When the reaction Al* + NH3(g) → Al(NH3)* at a top Al atom (originally bonded to 5 F) on α-AlF<sub>3</sub>(01-12) (CN = 5 site) (periodic surface cell, 1.92 nm² in area) is calculated with ωB97M-V//r2SCAN+rVV10 (remark: not checked against measurements), the reaction energy of the ligand uptake step is -2.42 eV. When the reaction Al* + F* + Sn(acac)2(g) → Al(acac)* + SnF(acac)(g) at a top Al atom (originally bonded to 2 O and 2 F) on amorphous Al2O3 with 7.2 F per nm² (1.11 nm² cell) is calculated with HSE06-D3(BJ)//r2SCAN+rVV10 (remark: not checked against measurements; one patch of a glass that a learned potential made; the surface is metastable, as it has a lower form), the reaction energy of the ligand uptake step is -0.99 eV. When the reaction Mo(CO)* + CO(g) → Mo(CO)2* at the added Mo atom (originally bonded to 4 Mo) on Mo(110) with one atom added on the surface (periodic surface cell, 1.75 nm² in area) is calculated with rev-vdW-DF2//r2SCAN+rVV10 (remark: not checked against measurements; a state may be metastable), the reaction energy of the ligand uptake step is -2.52 eV. We ran rev-vdW-DF2//r2SCAN+rVV10 on the reaction ZnCl* + F* + SiCl4(g) → ZnCl2* + SiFCl3(g) at the added Zn atom (originally bonded to 5 F) on ZnF2(110) with one added ZnF2 unit (1.65 nm² cell) (remark: not checked against measurements) and found that its reaction energy of the ligand uptake step is -0.82 eV. When the reaction Co(CH3COO)* + CH3COOH(g) → Co(CH3COO)2* + 0.5 H2(g) at the added Co atom (originally bonded to 3 Co) on Co(0001) with an adatom (1.31 nm² cell) is calculated with rev-vdW-DF2//r2SCAN+rVV10 (remark: not checked against measurements), the reaction energy of the ligand uptake step is -1.12 eV. We ran r2SCAN+rVV10 on the reaction Zr* + F* + Al(CH3)3(g) → Zr(CH3)* + AlF(CH3)2(g) at a top Zr atom (originally bonded to 6 F) on β-phase ZrF<sub>4</sub>(-111) (periodic surface cell, 1.80 nm² in area) (remark: not checked against measurements) and found that its reaction energy of the ligand uptake step is 0.33 eV. We ran rev-vdW-DF2//r2SCAN+rVV10 on the reaction Hf(NMe2)* + F* + Ga(NMe2)3(g) → Hf(NMe2)2* + GaF(NMe2)2(g) at a top Hf atom (originally bonded to 5 F and 1 O) on amorphous HfO2 with 6.7 F per nm² (1.19 nm² cell) (remark: not checked against measurements; one patch of a glass that a learned potential made; the surface is metastable, as it has a lower form) and found that its reaction energy of the ligand uptake step is 0.04 eV. We ran r2SCAN+rVV10 on the reaction La* + NMe3(g) → La(NMe3)* at a top La atom (originally bonded to 9 F) on LaF<sub>3</sub>(0001) slab (periodic surface cell, 1.33 nm² in area) (remark: not checked against measurements) and found that its reaction energy of the ligand uptake step is -0.99 eV. When the reaction In(NMe2)* + F* + HNMe2(g) → In(NMe2)2* + HF(g) at a top In atom (originally bonded to 6 F) on InF<sub>3</sub>(01-12) slab (periodic surface cell, 1.17 nm² in area) is calculated with ωB97M-V//r2SCAN+rVV10 (remark: not checked against measurements), the reaction energy of the ligand uptake step is 0.78 eV. We ran rev-vdW-DF2//r2SCAN+rVV10 on the reaction Ag* + Cl* + CH4(g) → Ag(CH3)* + HCl(g) at a top Ag atom (originally bonded to 4 Cl) on AgCl(100) (1.81 nm² cell) (remark: not checked against measurements; includes a rearrangement of the surface; the whole slab distorted, so it may not be the real surface) and found that its reaction energy of the ligand uptake step is 1.65 eV. We ran r2SCAN+rVV10 on the reaction ZrCl* + F* + SiCl4(g) → ZrCl2* + SiFCl3(g) at a top Zr atom (originally bonded to 6 F) on β-phase ZrF<sub>4</sub>(100) (periodic surface cell, 1.54 nm² in area) (remark: not checked against measurements) and found that its reaction energy of the ligand uptake step is -0.20 eV. We ran RPBE//r2SCAN+rVV10 on the reaction Zn(hfac)* + Hhfac(g) → Zn(hfac)2* + H* (on O) at a top Zn atom (originally bonded to 3 O) on unmodified (10-10) surface of B4-type (wurtzite) ZnO (periodic surface cell, 1.34 nm² in area) (remark: not checked against measurements; a state may be metastable; crowded by its periodic images) and found that its reaction energy of the ligand uptake step is -0.38 eV.